r2SCAN meta-GGA gives Ca₂Au₅Zn₅ (Pmmm) an imaginary part of the interband dielectric function at 0.5 eV of 76, an imaginary part of the interband dielectric function at 0.75 eV of 45, an imaginary part of the interband dielectric function at 1 eV of 30, an imaginary part of the interband dielectric function at 1.25 eV of 17, an imaginary part of the interband dielectric function at 1.5 eV of 12 and an imaginary part of the interband dielectric function at 2 eV of 8.4. r2SCAN meta-GGA predicts that Mg₂WB₆ (P6/mmm) has an imaginary part of the interband dielectric function at 0.5 eV of 18, an imaginary part of the interband dielectric function at 0.75 eV of 13, an imaginary part of the interband dielectric function at 1 eV of 3.7, an imaginary part of the interband dielectric function at 1.25 eV of 1.7, an imaginary part of the interband dielectric function at 1.5 eV of 1.0 and an imaginary part of the interband dielectric function at 2 eV of 1.1. r2SCAN meta-GGA gives Ti₄Mo₃Ir (Pmmm) an imaginary part of the interband dielectric function at 0.5 eV of 78, an imaginary part of the interband dielectric function at 0.75 eV of 48, an imaginary part of the interband dielectric function at 1 eV of 37, an imaginary part of the interband dielectric function at 1.25 eV of 25, an imaginary part of the interband dielectric function at 1.5 eV of 23 and an imaginary part of the interband dielectric function at 2 eV of 22. r2SCAN meta-GGA predicts that ordered Mg₀.₂₅Zn₀.₇₅Rh (R-3m) has an imaginary part of the interband dielectric function at 3 eV of 11 and an imaginary part of the interband dielectric function at 5 eV of 4.9. r2SCAN meta-GGA predicts that Hf₂IrPd (C2/m) has an imaginary part of the interband dielectric function at 0.5 eV of 73, an imaginary part of the interband dielectric function at 0.75 eV of 40, an imaginary part of the interband dielectric function at 1 eV of 32, an imaginary part of the interband dielectric function at 1.25 eV of 27, an imaginary part of the interband dielectric function at 1.5 eV of 21 and an imaginary part of the interband dielectric function at 2 eV of 19. r2SCAN meta-GGA predicts that Sr₂Al₃Si (Pmm2) has an imaginary part of the interband dielectric function at 3 eV of 17 and an imaginary part of the interband dielectric function at 5 eV of 5.4. r2SCAN meta-GGA predicts that Ba3Ga2Ge4 (C2/m) has an imaginary part of the interband dielectric function at 3 eV of 15 and an imaginary part of the interband dielectric function at 5 eV of 7.9. r2SCAN meta-GGA predicts that Sr₂PtGe₂ (C2/m) has an imaginary part of the interband dielectric function at 0.5 eV of 38, an imaginary part of the interband dielectric function at 0.75 eV of 21, an imaginary part of the interband dielectric function at 1 eV of 14, an imaginary part of the interband dielectric function at 1.25 eV of 12, an imaginary part of the interband dielectric function at 1.5 eV of 11 and an imaginary part of the interband dielectric function at 2 eV of 9.7. r2SCAN meta-GGA predicts that Ti2Rh3Zn (P-3m1) has an imaginary part of the interband dielectric function at 3 eV of 24 and an imaginary part of the interband dielectric function at 5 eV of 11. r2SCAN meta-GGA predicts that Sc₃SnC (Pm-3m) has an imaginary part of the interband dielectric function at 3 eV of 14 and an imaginary part of the interband dielectric function at 5 eV of 8.0. r2SCAN meta-GGA gives Ba₂LuReO₆ (Fm-3m) an imaginary part of the interband dielectric function at 3 eV of 0.29 and an imaginary part of the interband dielectric function at 5 eV of 4.2. r2SCAN meta-GGA predicts that Zn₂Ga₂Al₃ (P-1) has an imaginary part of the interband dielectric function at 0.5 eV of 113, an imaginary part of the interband dielectric function at 0.75 eV of 75, an imaginary part of the interband dielectric function at 1 eV of 64, an imaginary part of the interband dielectric function at 1.25 eV of 47, an imaginary part of the interband dielectric function at 1.5 eV of 36 and an imaginary part of the interband dielectric function at 2 eV of 28. r2SCAN meta-GGA predicts that Ca3Ir4Ga4 (I-43m) has an imaginary part of the interband dielectric function at 3 eV of 5.1 and an imaginary part of the interband dielectric function at 5 eV of 6.5. r2SCAN meta-GGA gives Y₃Rh₇Pt₂ (R-3m) an imaginary part of the interband dielectric function at 3 eV of 17 and an imaginary part of the interband dielectric function at 5 eV of 7.4. r2SCAN meta-GGA predicts that Y₂Rh₃CuGe₄ (P-4m2) has an imaginary part of the interband dielectric function at 0.5 eV of 90, an imaginary part of the interband dielectric function at 0.75 eV of 62, an imaginary part of the interband dielectric function at 1 eV of 34, an imaginary part of the interband dielectric function at 1.25 eV of 24, an imaginary part of the interband dielectric function at 1.5 eV of 16 and an imaginary part of the interband dielectric function at 2 eV of 9.3. r2SCAN meta-GGA gives La₃Y₃MgS₈ (R-3m) an imaginary part of the interband dielectric function at 3 eV of 0.76 and an imaginary part of the interband dielectric function at 5 eV of 6.6. r2SCAN meta-GGA predicts that La₂Ni₄PdAs₃ (P-4m2) has an imaginary part of the interband dielectric function at 3 eV of 10 and an imaginary part of the interband dielectric function at 5 eV of 7.5. r2SCAN meta-GGA predicts that Ta₃RhPt₂ (P4/mmm) has an imaginary part of the interband dielectric function at 0.5 eV of 54, an imaginary part of the interband dielectric function at 0.75 eV of 33, an imaginary part of the interband dielectric function at 1 eV of 28, an imaginary part of the interband dielectric function at 1.25 eV of 28, an imaginary part of the interband dielectric function at 1.5 eV of 27 and an imaginary part of the interband dielectric function at 2 eV of 30. r2SCAN meta-GGA predicts that La₃RhZn (C2/m) has an imaginary part of the interband dielectric function at 3 eV of 11 and an imaginary part of the interband dielectric function at 5 eV of 6.8. r2SCAN meta-GGA predicts that Zr₃Pd₄Ge₄ (Immm) has an imaginary part of the interband dielectric function at 0.5 eV of 61, an imaginary part of the interband dielectric function at 0.75 eV of 35, an imaginary part of the interband dielectric function at 1 eV of 29, an imaginary part of the interband dielectric function at 1.25 eV of 29, an imaginary part of the interband dielectric function at 1.5 eV of 24 and an imaginary part of the interband dielectric function at 2 eV of 19. r²SCAN+rVV10 gives Cs₃Ag₂CdCl₉ (P-3m1) an imaginary part of the interband dielectric function at 3 eV of 0.06 and an imaginary part of the interband dielectric function at 5 eV of 1.1. r2SCAN meta-GGA gives Sc₆As₂PTe₃ (C2/m) an imaginary part of the interband dielectric function at 0.5 eV of 14, an imaginary part of the interband dielectric function at 0.75 eV of 4.7, an imaginary part of the interband dielectric function at 1 eV of 2.4, an imaginary part of the interband dielectric function at 1.25 eV of 4.5, an imaginary part of the interband dielectric function at 1.5 eV of 10 and an imaginary part of the interband dielectric function at 2 eV of 8.5. r²SCAN+rVV10 predicts that Sr₃Sc₂HfAs₆ (C2/m) has an imaginary part of the interband dielectric function at 3 eV of 5.7 and an imaginary part of the interband dielectric function at 5 eV of 8.9. r2SCAN meta-GGA predicts that Y4Ag2GaAl (R-3m) has an imaginary part of the interband dielectric function at 3 eV of 11 and an imaginary part of the interband dielectric function at 5 eV of 4.2.